Simulation summary

PET-OMAD-S+D3(BJ) (machine-learned potential) gives sulfur (S) in P2_1/c, #14 (-3.6% uniaxial strain along [001]) a strain-induced change in total energy of 1.584 meV/atom and a uniaxial stress (+ tensile, − compressive) of -0.682 GPa.
PET-OMat-S (machine-learned potential) gives Mo3Cr2 in P4/mmm (+2.4% uniaxial strain along [001]) a strain-induced change in total energy of 8.391 meV/atom and a uniaxial stress (+ tensile, − compressive) of 7.757 GPa.